Calculations on the recoil ejection of SiCl2 from the surface of reconstructed OH-terminated amorphous SiO2 after addition of HCl at 4.1 per nm² (SiCl2 launched as a whole along the outward normal, its Si having 2 bonds to surface O and lying 2.29 Å below the outermost atom, 1.45 nm² surface cell, T = 0 K) with r2SCAN+rVV10 on r2SCAN geometries (remark: not checked against measurements; a learned potential made the glass) yield a neutral SiCl2 removal energy at frozen geometry of 10.49 eV.
Calculations on the recoil ejection of F from the surface of slab of Si(100)-(2×1) with each dimer atom capped by one H and HF subsequently added at an areal density of 3.4 nm⁻² (outermost F coordinated to 1 Si of the surface, kicked straight out along the normal, lateral cell area 1.18 nm², 0 K) with RPBE on r2SCAN geometries (remark: the same calculation in r2SCAN missed its lab check on differences between elements' cohesive energies) yield an energy required to fully detach neutral F without re-optimisation of any atomic positions of 6.41 eV.
Calculations on the recoil ejection of HfF from the surface of surface-fluorinated monoclinic HfO2(-111) (F areal density 18.3 nm⁻²) (HfF pushed outward along the surface normal as a whole, 3 Hf-O and 4 Hf-F bonds to the substrate, Hf 1.78 Å under the highest atom, 1.31 nm² surface cell, 0 K) with HSE06 on r2SCAN geometries (remark: not checked against measurements) yield a neutral HfF removal energy at frozen geometry of 20.13 eV.
Calculations on the recoil ejection of AlF3 from the surface of fluorinated alpha-Al2O3 (1-102) bearing 8.2 on-top F/nm² and 8.2 bridge-bonded F/nm² (kick along the outward normal to the entire AlF3 group with the ligands it shares with neighbours, 3 Al–O and 4 F–Al surface bonds, Al 1.57 Å beneath the top atom, cell area 1.22 nm², 0 K) with PBEsol on r2SCAN geometries (remark: not checked against measurements) yield a neutral AlF3 removal energy at frozen geometry of 10.50 eV.